Relaxed structures from a DFT study of a neutral N atom on Si's site in H-covered Si(001)-2×1, strained by −1.5% in its plane

They can include metastable forms and reference structures, such as a clean host or a free molecule. Learned potentials proposed many of the starting structures, and made any amorphous part.

A slab (H48NSi223, net moment 1 μB), relaxed in r2SCAN+rVV10 with the first 64 atoms held:
272
Lattice="15.1441 0 0 0 15.1441 0 0 0 32.5" pbc="T T F"
H 1.122 1.893 6
H 2.664 1.893 6
H 4.908 1.893 6
H 6.45 1.893 6
H 8.694 1.893 6
H 10.236 1.893 6
H 12.48 1.893 6
H 14.022 1.893 6
H 1.122 5.679 6
H 2.664 5.679 6
H 4.908 5.679 6
H 6.45 5.679 6
H 8.694 5.679 6
H 10.236 5.679 6
H 12.48 5.679 6
H 14.022 5.679 6
H 1.122 9.465 6
H 2.664 9.465 6
H 4.908 9.465 6
H 6.45 9.465 6
H 8.694 9.465 6
H 10.236 9.465 6
H 12.48 9.465 6
H 14.022 9.465 6
H 1.122 13.251 6
H 2.664 13.251 6
H 4.908 13.251 6
H 6.45 13.251 6
H 8.694 13.251 6
H 10.236 13.251 6
H 12.48 13.251 6
H 14.022 13.251 6
Si 0 1.893 6.98
Si 3.786 1.893 6.98
Si 7.572 1.893 6.98
Si 11.358 1.893 6.98
Si 0 5.679 6.98
Si 3.786 5.679 6.98
Si 7.572 5.679 6.98
Si 11.358 5.679 6.98
Si 0 9.465 6.98
Si 3.786 9.465 6.98
Si 7.572 9.465 6.98
Si 11.358 9.465 6.98
Si 0 13.251 6.98
Si 3.786 13.251 6.98
Si 7.572 13.251 6.98
Si 11.358 13.251 6.98
Si 0 0 8.354
Si 3.786 0 8.354
Si 7.572 0 8.354
Si 11.358 0 8.354
Si 0 3.786 8.354
Si 3.786 3.786 8.354
Si 7.572 3.786 8.354
Si 11.358 3.786 8.354
Si 0 7.572 8.354
Si 3.786 7.572 8.354
Si 7.572 7.572 8.354
Si 11.358 7.572 8.354
Si 0 11.358 8.354
Si 3.786 11.358 8.354
Si 7.572 11.358 8.354
Si 11.358 11.358 8.354
Si 1.893 0 9.721
Si 5.679 0 9.729
Si 9.465 0 9.722
Si 13.251 0 9.729
Si 1.893 3.786 9.722
Si 5.679 3.785 9.73
Si 9.465 3.786 9.723
Si 13.251 3.785 9.729
Si 1.893 7.572 9.723
Si 5.679 7.572 9.73
Si 9.465 7.572 9.723
Si 13.251 7.572 9.73
Si 1.893 11.358 9.722
Si 5.679 11.358 9.729
Si 9.465 11.358 9.723
Si 13.251 11.359 9.73
Si 1.893 1.892 11.091
Si 5.678 1.892 11.106
Si 9.465 1.892 11.094
Si 13.252 1.892 11.106
Si 1.893 5.678 11.093
Si 5.678 5.679 11.106
Si 9.465 5.679 11.094
Si 13.252 5.678 11.106
Si 1.893 9.466 11.093
Si 5.678 9.466 11.106
Si 9.465 9.465 11.094
Si 13.252 9.466 11.106
Si 1.893 13.252 11.091
Si 5.678 13.252 11.106
Si 9.465 13.252 11.094
Si 13.252 13.253 11.106
Si 0.009 1.89 12.471
Si 3.777 1.891 12.473
Si 7.579 1.891 12.473
Si 11.351 1.891 12.474
Si 0.008 5.677 12.474
Si 3.778 5.678 12.474
Si 7.579 5.678 12.473
Si 11.352 5.678 12.473
Si 0.008 9.467 12.474
Si 3.777 9.466 12.474
Si 7.579 9.466 12.473
Si 11.352 9.466 12.473
Si 0.01 13.255 12.472
Si 3.777 13.252 12.472
Si 7.579 13.253 12.473
Si 11.351 13.253 12.474
Si 0.017 0.001 13.849
Si 3.768 -0.001 13.849
Si 0.014 3.78 13.846
Si 3.772 3.784 13.848
Si 7.582 3.784 13.846
Si 11.348 3.784 13.847
Si 0.013 7.572 13.845
Si 3.771 7.572 13.846
Si 7.583 7.572 13.846
Si 11.349 7.572 13.845
Si 0.014 11.364 13.845
Si 3.772 11.361 13.847
Si 7.582 11.36 13.847
Si 11.348 11.361 13.847
Si 7.582 0 13.85
Si 11.348 0 13.851
Si 5.672 0 15.197
Si 9.464 0 15.248
Si 13.256 -0.001 15.198
Si 1.892 3.781 15.248
Si 5.677 3.782 15.197
Si 9.465 3.782 15.242
Si 13.255 3.778 15.196
Si 1.892 7.573 15.247
Si 5.676 7.572 15.195
Si 9.467 7.572 15.24
Si 13.254 7.572 15.196
Si 1.892 11.364 15.247
Si 5.677 11.362 15.197
Si 9.465 11.362 15.242
Si 13.255 11.366 15.196
Si 1.893 0.001 15.257
Si 1.895 1.895 16.644
Si 5.671 1.89 16.565
Si 9.464 1.893 16.633
Si 13.255 1.888 16.568
Si 1.891 5.675 16.627
Si 5.675 5.677 16.557
Si 9.467 5.677 16.62
Si 13.261 5.673 16.555
Si 1.891 9.47 16.627
Si 5.675 9.467 16.557
Si 9.466 9.467 16.619
Si 13.261 9.471 16.554
Si 1.893 13.25 16.643
Si 5.671 13.254 16.565
Si 9.464 13.251 16.633
Si 13.254 13.256 16.569
Si 3.824 1.899 17.989
Si 7.531 1.886 17.968
Si 11.394 1.883 17.973
Si 15.108 1.894 17.984
Si 3.817 5.674 17.965
Si 7.537 5.676 17.956
Si 11.4 5.667 17.951
Si 15.112 5.675 17.973
Si 3.817 9.473 17.965
Si 7.537 9.468 17.956
Si 11.4 9.476 17.95
Si 15.112 9.468 17.973
Si 3.822 13.249 17.987
Si 15.108 13.248 17.985
Si 7.53 13.258 17.968
Si 11.393 13.259 17.974
Si 7.507 3.783 19.332
Si 11.417 3.78 19.336
Si 3.824 7.574 19.324
Si 7.52 7.572 19.322
Si 11.436 7.571 19.298
Si 15.104 7.572 19.342
Si 7.506 11.36 19.331
Si 11.415 11.362 19.336
Si 3.835 0.001 19.36
Si 7.52 0 19.355
Si 11.396 0 19.365
Si 15.089 -0.001 19.358
Si 3.845 3.799 19.365
Si 15.092 3.79 19.359
Si 3.843 11.35 19.362
Si 15.091 11.352 19.361
Si 9.495 7.572 20.548
Si 1.89 0 20.633
Si 9.457 3.748 20.581
Si 1.895 3.79 20.632
Si 1.898 7.572 20.625
Si 1.894 11.356 20.632
Si 9.454 11.391 20.583
Si 9.452 -0.001 20.651
Si 5.682 0.001 20.829
Si 13.243 -0.001 20.83
Si 5.699 3.813 20.844
Si 13.243 3.792 20.829
Si 5.664 7.574 20.78
Si 13.253 7.572 20.798
Si 5.696 11.334 20.84
Si 13.24 11.348 20.831
Si 9.489 5.665 21.855
Si 9.479 9.477 21.86
Si 1.889 1.895 21.971
Si 9.452 1.902 21.983
Si 1.904 5.684 21.972
Si 1.903 9.461 21.971
Si 1.889 13.25 21.971
Si 9.45 13.239 21.982
Si 5.683 1.906 22.232
Si 13.241 1.897 22.237
Si 5.715 5.735 22.244
Si 13.244 5.702 22.23
Si 5.71 9.414 22.24
Si 13.24 9.439 22.233
Si 5.681 13.239 22.231
Si 13.24 13.244 22.238
Si 11.203 5.684 23.433
Si 7.779 5.859 23.399
Si 7.767 9.283 23.404
Si 11.197 9.456 23.435
Si 0.1 1.896 23.482
Si 3.682 1.894 23.476
Si 11.242 1.899 23.492
Si 7.667 1.952 23.499
Si 0.107 5.686 23.477
Si 3.7 5.69 23.483
Si 0.104 9.458 23.477
Si 3.698 9.454 23.482
Si 0.1 13.249 23.481
Si 3.681 13.25 23.477
Si 7.665 13.192 23.497
Si 11.239 13.24 23.491
N 8.347 7.564 24.185
Si 10.276 7.565 24.471
Si 0.692 0 24.721
Si 3.092 0 24.72
Si 8.246 0 24.715
Si 0.698 3.792 24.718
Si 3.099 3.79 24.716
Si 10.641 3.813 24.707
Si 8.254 3.931 24.689
Si 0.695 7.572 24.728
Si 3.091 7.572 24.732
Si 8.248 11.213 24.689
Si 10.635 11.327 24.707
Si 0.698 11.353 24.718
Si 3.099 11.353 24.716
Si 10.643 15.142 24.723
H 7.961 7.565 25.136
H 10.35 7.569 25.96
H 0.135 0 26.106
H 3.651 0 26.104
H 7.701 0.001 26.105
H 0.144 3.799 26.104
H 3.654 3.787 26.103
H 7.675 3.945 26.067
H 11.209 3.867 26.086
H 0.13 7.573 26.11
H 3.65 7.571 26.118
H 7.67 11.205 26.067
H 0.143 11.347 26.104
H 11.203 11.275 26.087
H 3.653 11.355 26.103
H 11.203 15.14 26.107

A slab (H48NSi223, net moment 1 μB), relaxed in r2SCAN+rVV10 with the first 64 atoms held:
272
Lattice="15.1441 0 0 0 15.1441 0 0 0 32.5" pbc="T T F"
H 1.122 1.893 6
H 2.664 1.893 6
H 4.908 1.893 6
H 6.45 1.893 6
H 8.694 1.893 6
H 10.236 1.893 6
H 12.48 1.893 6
H 14.022 1.893 6
H 1.122 5.679 6
H 2.664 5.679 6
H 4.908 5.679 6
H 6.45 5.679 6
H 8.694 5.679 6
H 10.236 5.679 6
H 12.48 5.679 6
H 14.022 5.679 6
H 1.122 9.465 6
H 2.664 9.465 6
H 4.908 9.465 6
H 6.45 9.465 6
H 8.694 9.465 6
H 10.236 9.465 6
H 12.48 9.465 6
H 14.022 9.465 6
H 1.122 13.251 6
H 2.664 13.251 6
H 4.908 13.251 6
H 6.45 13.251 6
H 8.694 13.251 6
H 10.236 13.251 6
H 12.48 13.251 6
H 14.022 13.251 6
Si 0 1.893 6.98
Si 3.786 1.893 6.98
Si 7.572 1.893 6.98
Si 11.358 1.893 6.98
Si 0 5.679 6.98
Si 3.786 5.679 6.98
Si 7.572 5.679 6.98
Si 11.358 5.679 6.98
Si 0 9.465 6.98
Si 3.786 9.465 6.98
Si 7.572 9.465 6.98
Si 11.358 9.465 6.98
Si 0 13.251 6.98
Si 3.786 13.251 6.98
Si 7.572 13.251 6.98
Si 11.358 13.251 6.98
Si 0 0 8.354
Si 3.786 0 8.354
Si 7.572 0 8.354
Si 11.358 0 8.354
Si 0 3.786 8.354
Si 3.786 3.786 8.354
Si 7.572 3.786 8.354
Si 11.358 3.786 8.354
Si 0 7.572 8.354
Si 3.786 7.572 8.354
Si 7.572 7.572 8.354
Si 11.358 7.572 8.354
Si 0 11.358 8.354
Si 3.786 11.358 8.354
Si 7.572 11.358 8.354
Si 11.358 11.358 8.354
Si 1.893 0 9.733
Si 5.678 0 9.728
Si 9.465 0 9.724
Si 13.252 0 9.728
Si 1.893 3.787 9.724
Si 5.679 3.787 9.728
Si 9.465 3.786 9.721
Si 13.251 3.787 9.728
Si 1.893 7.572 9.725
Si 5.679 7.572 9.728
Si 9.465 7.572 9.721
Si 13.251 7.572 9.728
Si 1.893 11.357 9.724
Si 5.679 11.357 9.728
Si 9.465 11.358 9.721
Si 13.251 11.357 9.728
Si 1.893 1.901 11.103
Si 5.678 1.894 11.102
Si 9.465 1.895 11.093
Si 13.252 1.894 11.102
Si 1.893 5.679 11.097
Si 5.68 5.68 11.103
Si 9.465 5.679 11.091
Si 13.25 5.68 11.103
Si 1.893 9.465 11.097
Si 5.68 9.464 11.103
Si 9.465 9.465 11.091
Si 13.25 9.464 11.103
Si 1.893 13.243 11.103
Si 5.678 13.25 11.102
Si 9.465 13.249 11.093
Si 13.252 13.25 11.102
Si 0 1.903 12.48
Si 3.786 1.903 12.48
Si 7.577 1.896 12.469
Si 11.354 1.896 12.469
Si 0.003 5.68 12.474
Si 3.783 5.681 12.474
Si 7.58 5.68 12.47
Si 11.35 5.681 12.47
Si 0.003 9.464 12.474
Si 3.783 9.464 12.474
Si 7.58 9.464 12.47
Si 11.35 9.464 12.47
Si 0 13.241 12.48
Si 3.786 13.241 12.48
Si 7.577 13.248 12.469
Si 11.353 13.248 12.469
Si 0.01 0 13.838
Si 3.776 0 13.838
Si 7.582 0 13.837
Si 11.348 0 13.837
Si 7.582 3.789 13.844
Si 11.349 3.789 13.844
Si 0.005 7.572 13.849
Si 3.781 7.572 13.849
Si 7.587 7.572 13.845
Si 11.343 7.572 13.845
Si 7.582 11.355 13.844
Si 11.348 11.356 13.844
Si 3.791 3.799 13.861
Si 15.139 3.798 13.861
Si 3.791 11.346 13.861
Si 15.139 11.346 13.862
Si 1.893 0 15.231
Si 5.679 0 15.187
Si 9.465 0 15.228
Si 13.251 0 15.187
Si 1.893 3.789 15.235
Si 5.7 3.812 15.225
Si 9.465 3.784 15.233
Si 13.23 3.811 15.225
Si 1.893 7.572 15.234
Si 5.688 7.572 15.202
Si 9.465 7.572 15.245
Si 13.243 7.572 15.202
Si 5.7 11.333 15.225
Si 13.23 11.332 15.225
Si 1.893 11.355 15.235
Si 9.465 11.36 15.233
Si 1.893 1.893 16.611
Si 5.68 1.893 16.552
Si 9.465 1.89 16.61
Si 13.25 1.893 16.552
Si 1.894 5.68 16.613
Si 5.719 5.714 16.607
Si 9.466 5.671 16.619
Si 13.212 5.714 16.607
Si 5.718 9.43 16.607
Si 13.211 9.43 16.607
Si 1.893 9.464 16.613
Si 9.465 9.473 16.619
Si 1.893 13.251 16.611
Si 5.68 13.251 16.552
Si 9.465 13.254 16.61
Si 13.25 13.251 16.552
Si 7.541 1.889 17.95
Si 11.39 1.889 17.95
Si 7.541 13.255 17.95
Si 11.39 13.255 17.95
Si 3.817 1.893 17.951
Si 15.113 1.894 17.951
Si 3.821 5.682 17.955
Si 7.599 5.729 18.03
Si 11.332 5.729 18.03
Si 15.11 5.682 17.955
Si 7.598 9.416 18.03
Si 11.331 9.415 18.03
Si 3.82 9.462 17.955
Si 15.11 9.462 17.955
Si 3.817 13.251 17.951
Si 15.113 13.251 17.951
Si 3.831 0 19.322
Si 7.525 0 19.325
Si 11.405 0 19.325
Si 15.1 0 19.322
Si 3.832 3.786 19.323
Si 7.527 3.784 19.315
Si 11.403 3.784 19.315
Si 15.099 3.786 19.323
Si 3.863 7.573 19.319
Si 15.068 7.572 19.319
Si 3.832 11.358 19.323
Si 7.527 11.361 19.315
Si 11.403 11.361 19.315
Si 15.099 11.358 19.323
Si 7.791 7.573 19.503
Si 11.139 7.572 19.504
Si 1.893 0 20.603
Si 9.465 0 20.599
Si 1.893 3.787 20.605
Si 9.465 3.877 20.58
Si 1.893 7.572 20.602
N 9.466 7.572 20.586
Si 9.465 11.267 20.58
Si 1.893 11.357 20.605
Si 5.675 0 20.783
Si 13.256 0 20.783
Si 5.679 3.79 20.779
Si 13.251 3.79 20.779
Si 5.755 7.572 20.756
Si 13.175 7.572 20.756
Si 5.679 11.354 20.779
Si 13.251 11.354 20.779
Si 9.466 5.95 21.691
Si 9.465 9.194 21.691
Si 1.894 1.893 21.942
Si 9.466 1.939 21.921
Si 1.893 5.681 21.944
Si 1.893 9.463 21.944
Si 9.465 13.205 21.921
Si 1.893 13.251 21.942
Si 5.674 1.895 22.185
Si 13.256 1.896 22.185
Si 5.664 5.698 22.164
Si 13.266 5.698 22.165
Si 5.664 9.446 22.164
Si 13.267 9.446 22.164
Si 5.674 13.249 22.185
Si 13.256 13.249 22.185
Si 7.722 5.759 23.275
Si 11.209 5.758 23.276
Si 7.722 9.386 23.275
Si 11.209 9.385 23.275
Si 0.103 1.894 23.447
Si 3.684 1.893 23.447
Si 7.673 1.901 23.424
Si 11.258 1.901 23.425
Si 0.1 5.683 23.447
Si 3.687 5.684 23.447
Si 0.1 9.461 23.447
Si 3.687 9.461 23.447
Si 7.673 13.243 23.425
Si 11.257 13.243 23.424
Si 0.102 13.251 23.447
Si 3.684 13.251 23.447
Si 8.276 3.863 24.542
Si 10.654 3.863 24.542
Si 8.276 11.281 24.542
Si 10.655 11.281 24.542
Si 8.268 7.572 24.635
Si 10.663 7.572 24.635
Si 0.693 0 24.689
Si 3.093 0 24.69
Si 8.267 0 24.669
Si 10.663 0 24.668
Si 0.693 3.788 24.686
Si 3.095 3.788 24.687
Si 0.694 7.572 24.693
Si 3.093 7.572 24.693
Si 0.692 11.356 24.686
Si 3.094 11.356 24.687
H 7.701 4.007 25.914
H 11.228 4.006 25.914
H 7.702 11.137 25.914
H 11.229 11.137 25.914
H 7.66 7.572 25.997
H 11.27 7.572 25.998
H 0.135 0 26.073
H 3.652 0 26.074
H 7.707 0 26.052
H 11.223 0 26.052
H 0.136 3.789 26.071
H 3.652 3.789 26.071
H 0.134 7.572 26.077
H 3.653 7.572 26.077
H 0.135 11.355 26.071
H 3.651 11.355 26.072
